DFT results

According to DFT-PBEsol, HfSb2 in Pnma has a density of states within about 0.4 eV of the Fermi energy of 0.248 states/eV per atom. According to r²SCAN+D3(BJ), Pt<sub>2</sub>SnV<sub>2</sub>S<sub>10</sub> in Cm has a density of states within about 0.4 eV of the Fermi energy of 0.305 states/eV per atom, a spin polarisation of the electronic states near the Fermi level of 55.71 % and a maximum site-projected spin moment of 1.215 μB. According to DFT-PBEsol, CrMo<sub>4</sub>Si<sub>3</sub> in I4/mcm (under biaxial strain of +1% in the (100) plane, other dimensions fixed) has a density of states within about 0.4 eV of the Fermi energy of 0.722 states/eV per atom, a strain energy of 4.838 meV per atom and an average in-plane normal stress (+ tensile, − compressive) of 5.635 GPa. According to DFT (r2SCAN), Ba3CaIr2O8 in P-3m1 (on the lattice of Ba3CaCo2O8) has a density of states within about 0.4 eV of the Fermi energy of 0.328 states/eV per atom.